Relaxed structures from a DFT study of the reaction SiH3Cl* → SiH3* + Cl* on Co/Si-terminated CoSi(100) precovered with 3.4 CH2CHCH2 per nm²

They can include metastable forms and reference structures, such as a clean host or a free molecule. Learned potentials proposed many of the starting structures, and made any amorphous part.

A slab (C12Co48H20Si48), relaxed in rev-vdW-DF2 with the first 48 atoms held:
128
Lattice="12.4992 0 0 -3.1248 9.3744 0 0 0 25" pbc="T T F"
Co 0 2.219 6
Co 6.25 2.219 6
Co 3.125 5.344 6
Co 9.374 5.344 6
Co 0 8.469 6
Co 6.25 8.469 6
Si 0.983 0 6.055
Si 7.232 0 6.055
Si 4.107 3.125 6.055
Si 10.357 3.125 6.055
Si 0.983 6.25 6.055
Si 7.232 6.25 6.055
Si 4.687 0.58 6.874
Si 10.937 0.58 6.874
Co 2.468 1.562 6.929
Co 8.718 1.562 6.929
Si 1.562 3.704 6.874
Si 7.812 3.704 6.874
Co -0.657 4.687 6.929
Co 5.593 4.687 6.929
Si -1.562 6.829 6.874
Si 4.687 6.829 6.874
Co 2.468 7.812 6.929
Co 8.718 7.812 6.929
Co 4.687 2.468 8.21
Co 10.937 2.468 8.21
Co 1.562 5.593 8.21
Co 7.812 5.593 8.21
Co -1.562 8.718 8.21
Co 4.687 8.718 8.21
Si 0.58 1.562 8.264
Si 6.829 1.562 8.264
Si 3.704 4.687 8.264
Si 9.954 4.687 8.264
Si 0.58 7.812 8.264
Si 6.829 7.812 8.264
Co 5.344 0 9.139
Co 11.594 0 9.139
Si 3.125 0.983 9.084
Si 9.374 0.983 9.084
Co 2.219 3.125 9.139
Co 8.469 3.125 9.139
Si 0 4.107 9.084
Si 6.25 4.107 9.084
Co -0.906 6.25 9.139
Co 5.344 6.25 9.139
Si 3.125 7.232 9.084
Si 9.374 7.232 9.084
Co 0.009 2.229 10.423
Co 6.275 2.224 10.414
Co 3.135 5.353 10.414
Co 9.396 5.351 10.421
Co 0.027 8.472 10.412
Co 6.269 8.495 10.419
Si 0.987 0.004 10.468
Si 7.238 0.021 10.494
Si 4.109 3.112 10.486
Si 10.355 3.121 10.508
Si 0.981 6.246 10.498
Si 7.235 6.244 10.485
Si 4.712 0.54 11.344
Co 2.483 1.52 11.309
Si 1.562 3.696 11.279
Si 7.821 3.683 11.336
Co 5.597 4.645 11.314
Si -1.523 6.8 11.308
Si 4.703 6.83 11.271
Co 2.48 7.806 11.335
Co 8.723 7.804 11.316
Si 10.951 0.541 11.361
Co 8.71 1.56 11.378
Co -0.653 4.654 11.391
Co -1.505 8.721 12.54
Co 4.723 2.424 12.56
Co 10.946 2.407 12.599
Co 1.579 5.593 12.595
Co 7.835 5.588 12.573
Co 4.75 8.742 12.583
Si 0.588 1.52 12.841
Si 3.733 4.675 12.844
Si 0.591 7.801 12.821
Si 6.873 7.818 12.849
Si 6.831 1.534 12.89
Si 9.983 4.636 12.853
Co 2.25 3.075 13.295
Co 5.349 6.226 13.319
Si 3.256 7.128 13.425
Si 9.493 7.109 13.394
Co 8.49 3.067 13.52
Co -0.892 6.184 13.539
Si 3.161 0.958 13.568
Si 0.119 3.939 13.597
Si 6.266 4.066 13.553
Co 2.287 9.182 13.579
Co 8.594 9.172 13.558
Si 9.417 0.952 13.66
C -0.068 5.656 15.442
C 12.063 0.271 15.53
C 9.523 0.357 15.498
C 3.271 0.725 15.479
C 7.603 3.115 15.498
C 8.843 3.755 15.453
C 6.306 3.873 15.469
C -0.046 4.16 15.51
H 8.868 4.844 15.518
H 0.918 6.127 15.474
C 7.701 8.983 15.474
C 1.284 9.122 15.488
C 5.746 0.136 15.601
C -1.203 6.462 15.597
H -0.409 1.352 15.696
H 7.669 7.919 15.728
H 1.025 8.078 15.672
H 5.548 9.076 15.729
H 5.951 1.182 15.819
H 7.578 2.075 15.822
H 9.723 3.236 15.831
H 5.447 3.299 15.841
H -1.074 7.521 15.827
H 2.357 0.342 15.946
H -0.97 3.736 15.92
H 3.372 8.798 15.947
H -2.683 9.1 15.874
H 3.544 1.682 15.95
H 6.363 4.836 15.999
H 10.374 6.022 15.983
H 0.821 3.763 16.06
H 9.544 1.188 16.222
